Calculated properties

r2SCAN predicts that a P atom occupying a S lattice site (P_S) in Sc3Te2S2 (P-1, No. 2) (substitution level 1/10) has a substitutional energy of 1.11 eV.
HSE06 predicts that a neutral Nb monovacancy (V_Nb) (site 2 of 3) in Hf3Nb3TiC7 (Cm, No. 8) (relative to the pure elements, supercell of 42 atoms) (remark: doubtful: it includes the strain energy of another functional's geometry) has an E_form of 6.94 eV.
LDA (VWN) predicts that Bi substituting for Zr in Zr3O (R-3c) (1 in 24) has a density of electronic states g(E) within roughly 0.4 eV on either side of the Fermi level of 0.695 states/eV per atom.
rev-vdW-DF2 predicts that Y5Pd4In (P4/mmm, No. 123) (remark: doubtful: it includes the strain energy of another functional's geometry) has a formation energy of -0.85 eV/atom.
r2SCAN predicts that the (100) surface of Rh5Ge2Si (Pbam) (5.4 Å film) has a theoretical energy band gap of 0.00 eV.
MS1 predicts that a Be atom occupying a Cu lattice site (Be_Cu) (site 2 of 3) in Cu2C3S3 (P-1, No. 2) (substitution level 1/8) has a density of electronic states g(E) within roughly 0.4 eV on either side of the Fermi level of 0.193 states/eV per atom.
EV93 gives a neutral interstitial Cu atom (Cu_i) in PtNi3O6 (R3, No. 146) (supercell size: 40 atoms) (remark: doubtful: the moment doesn't fit the electron count, so bands are partly filled on this k-mesh) a net μ_spin per cell of 1.792 Bohr magnetons and a maximum local spin moment of 1.432 Bohr magnetons.
LDA predicts that the (010) surface of In4AlP2As3 (Cm) (8.4 Å film) has a theoretical energy band gap of 1.13 eV.
rev-vdW-DF2 predicts that the (10-10) facet of kotulskite (PdTe) (t_film = 14.4 Å) has a surface formation energy of 0.67 J m⁻².
r²SCAN+rVV10 predicts that a neutral interstitial O atom (O_i) in Hf2Fe7 (C2/m, No. 12) (36-site supercell, μ_Hf at the Hf-rich limit) (remark: doubtful: it includes the strain energy of another functional's geometry) has an E_form of -3.45 eV.
HSE06 predicts that the (100) surface of SrB2C2 (I4/mcm) (10.8 Å film) has a theoretical smallest direct gap of 2.160 eV.
r2SCAN predicts that Hf2TiMoC2N2 (C2, No. 5) has a volume of 11.1 A^3/atom.